Computed values

* Sr4HfGe3O12 in P-1, triclinic, lattice parameters set to Ca4HfGe3O12 values: evGW0@r2SCAN calculated Eg^dir 5.657 eV
* AgLa2Y in P4mm, tetragonal: MACE-MPA-0 (machine-learned potential) (remark: without LO-TO splitting) highest-frequency Γ mode without LO–TO splitting 105 cm⁻¹
* ordered Sr0.5Ca0.5AuAl in P-3m1, trigonal: r2SCAN meta-GGA mass density 6.736 g/cm3, mean nearest-neighbour (NN) spacing 2.855 Å, unit cell dimension a 4.567 Å, unit-cell edge length c 7.855 Å, average Al-site bond length (3 nearest neighbors) 2.637 Å
* Ni2B in P6_3/mmc, hexagonal, lattice parameters set to Pt2B values: rMS-RPBEl calculated E_gap 0.00 eV; vs lab value: unstrained Ni2B (I4/mcm): band gap = 0 eV (metallic, no gap)